Computed values

amorphous InGaZnO4 of low density (5.53 g/cm³), O atom (bonded to 1 In, 1 Ga and 2 Zn at 1.93 to 2.24 Å), defect-free, quenched sample 3
functional: LAK on r2SCAN geometries
remark: such values missed their lab check; a learned potential made the glass
¹⁷O QCC (C_Q): -2.55 MHz

amorphous ternary oxide containing indium and zinc in a mole ratio of 1 to 3, O atom (bonded to 1 In and 3 Zn; 3.33 Å from the defect) at interstitial H (charge +1; as a hydroxyl; nearest metals Zn at 2.4 Å, Zn at 2.4 Å, Zn at 2.5 Å, Zn at 2.9 Å and Zn at 2.9 Å)
functional: LAK on r2SCAN geometries
remark: such values missed their lab check; a learned potential made the glass
¹⁷O QCC (C_Q): 2.17 MHz

amorphous ternary oxide containing indium and zinc in a mole ratio of 1 to 1, O atom (bonded to 3 In and 1 Zn; 3.98 Å from the defect) at an O vacancy (charge 0; the missing O was bonded to 2 In and 2 Zn; nearest metals Zn at 1.6 Å, In at 2.0 Å, Zn at 2.1 Å, In at 2.3 Å and Zn at 3.4 Å)
functional: HSE06 on r2SCAN geometries
remark: such values missed their lab check; a learned potential made the glass; it may ionize in a larger cell
¹⁷O QCC (C_Q): -2.54 MHz

amorphous mixed oxide of indium, gallium and zinc in the atomic proportions 1:1:2, O atom (bonded to 2 In and 2 Zn; 3.66 Å from the defect) at interstitial H (charge +1; as a hydroxyl; nearest metals In at 2.5 Å, Zn at 2.5 Å, In at 2.7 Å, In at 2.7 Å and Zn at 2.7 Å)
functional: r2SCAN
remark: such values missed their lab check; a learned potential made the glass
¹⁷O QCC (C_Q): 2.35 MHz
EFG asymmetry parameter η: 0.63

amorphous ternary oxide containing indium and zinc in a mole ratio of 2 to 1, O atom (bonded to 1 In and 3 Zn at 1.91 to 2.13 Å), defect-free, quenched sample 2
functional: LAK on r2SCAN geometries
remark: such values missed their lab check; a learned potential made the glass
¹⁷O QCC (C_Q): 1.20 MHz

amorphous In-Ga-Zn oxide (In:Ga:Zn = 2:1:1), O atom (bonded to 3 In and 1 Zn; 2.62 Å from the defect) at an O vacancy holding two H (charge 0; as two H on metals; the missing O was bonded to 3 In and 1 Zn; nearest metals In at 2.0 Å, In at 2.2 Å, In at 2.3 Å, Zn at 3.1 Å and Ga at 3.6 Å)
functional: r2SCAN
remark: such values missed their lab check; a learned potential made the glass
¹⁷O QCC (C_Q): -2.50 MHz
EFG asymmetry parameter η: 0.44

amorphous Ga-Zn oxide (Ga:Zn = 5:1), O atom (bonded to 3 Ga and 1 Zn; to 2 Ga and 1 Zn without the defect; 3.55 Å from the defect) at interstitial H (charge -1; as a hydroxyl; nearest metals Ga at 2.3 Å, Ga at 2.4 Å, Ga at 2.4 Å, Ga at 2.9 Å and Ga at 3.0 Å)
functional: r2SCAN
remark: such values missed their lab check; a learned potential made the glass; metals trap two of the electrons, and in HSE06 such forms are almost never as stable as charge +1
¹⁷O QCC (C_Q): 2.25 MHz
EFG asymmetry parameter η: 0.52

amorphous In-Ga-Zn oxide (In:Ga:Zn = 4:2:3), O atom (bonded to 2 In and 1 Ga; 3.03 Å from the defect) at interstitial H (charge -1; as H on metal; nearest metals Zn at 1.7 Å, In at 2.0 Å, Ga at 2.5 Å, Zn at 3.0 Å and In at 3.1 Å)
functional: HSE06 on r2SCAN geometries
remark: such values missed their lab check; a learned potential made the glass; usually not the lowest form at this charge; includes a lasting rearrangement of the glass
¹⁷O QCC (C_Q): 4.91 MHz